First-principles data

gaseous SiMe2(OEt)⁺, singlet, cation of: ethoxodimethylsilicon by ωB97X-D3(BJ) => zero-point energy 3.961 eV
gaseous tBu⁻, singlet, anion of: tert-butyl radical by ωB97X-D3(BJ) (remark: the ion is at best metastable) => zero-point energy 3.123 eV
gaseous V(NEtMe)2, name: bis(ethylmethylamido)vanadium by ωB97X-D3(BJ) => zero-point energy 5.968 eV
gaseous BEtCl⁺, singlet, cation of: chloro(ethyl)boron by ωB97X-D3(BJ) => zero-point energy 1.902 eV
gaseous CF2Cl⁺, singlet, cation of: chlorodifluoromethyl radical by ωB97X-D3(BJ) => zero-point energy 0.342 eV
gaseous Ru(chd)⁺, doublet, cation of: (1,3-cyclohexadiene)ruthenium by ωB97X-D3(BJ) => zero-point energy 3.438 eV
gaseous SnCl3(O2CH)⁻, doublet, anion of: trichloro(formato)tin by ωB97X-D3(BJ) => zero-point energy 0.719 eV, lowest harmonic wavenumber 57 cm-1, highest harmonic wavenumber 3006 cm-1
gaseous GeOF⁻, singlet, anion of: fluorooxogermanium by ωB97X-D3(BJ) => zero-point energy 0.104 eV
gaseous LaMe2(OH), name: hydroxodimethyllanthanum by ωB97X-D3(BJ) => zero-point energy 2.111 eV
gaseous BH2(AsH3)⁻, singlet, rearranged, anion of: (arsine)dihydridoboron by ωB97X-D3(BJ) => zero-point energy 1.188 eV, lowest harmonic wavenumber 195 cm-1, highest harmonic wavenumber 2385 cm-1
gaseous B(SMe)3⁺, doublet, cation of: tris(methanethiolato)borane by ωB97X-D3(BJ) => zero-point energy 3.315 eV
gaseous Mo(CO)5(OH2)⁺, doublet, cation of: aquapentacarbonylmolybdenum by ωB97X-D3(BJ) => zero-point energy 1.783 eV
gaseous Hf(NEt2)3⁺, singlet, rearranged, cation of: tris(diethylamido)hafnium by ωB97X-D3(BJ) => zero-point energy 11.425 eV
gaseous SeCl4⁺, doublet, in loosely held pieces, cation of: selenium tetrachloride by ωB97X-D3(BJ) => zero-point energy 0.133 eV, lowest harmonic wavenumber 48 cm-1, highest harmonic wavenumber 472 cm-1
gaseous CMe⁻, triplet, anion of: methylcarbon by ωB97X-D3(BJ) => zero-point energy 0.958 eV, lowest harmonic wavenumber 890 cm-1, highest harmonic wavenumber 2855 cm-1
gaseous GeCl3(OAc)⁻, doublet, anion of: (acetato)trichlorogermane by ωB97X-D3(BJ) => zero-point energy 1.494 eV
gaseous SiF3(StBu), name: (tert-butanethiolato)trifluorosilane by ωB97X-D3(BJ) => zero-point energy 3.672 eV
gaseous ZrCpH3⁻, doublet, anion of: (cyclopentadienyl)trihydridozirconium by ωB97X-D3(BJ) => zero-point energy 2.674 eV
gaseous ReMe, name: methylrhenium by ωB97X-D3(BJ) => zero-point energy 0.941 eV, lowest harmonic wavenumber 586 cm-1, highest harmonic wavenumber 3111 cm-1
gaseous WClBr4⁻, triplet, anion of: tetrabromochlorotungsten by ωB97X-D3(BJ) => zero-point energy 0.124 eV, lowest harmonic wavenumber 48 cm-1, highest harmonic wavenumber 391 cm-1
gaseous GeOI2⁺, doublet, cation of: diiodooxogermanium by ωB97X-D3(BJ) => zero-point energy 0.106 eV
gaseous HfCl(NH3)⁺, singlet, cation of: amminechlorohafnium by ωB97X-D3(BJ) => zero-point energy 1.059 eV, lowest harmonic wavenumber 38 cm-1, highest harmonic wavenumber 3525 cm-1
gaseous P(NH2), name: amidophosphorus by ωB97X-D3(BJ) (remark: a ground state's spin is unsure) => zero-point energy 0.674 eV
gaseous YMe2⁺, singlet, cation of: dimethylyttrium by ωB97X-D3(BJ) => zero-point energy 1.840 eV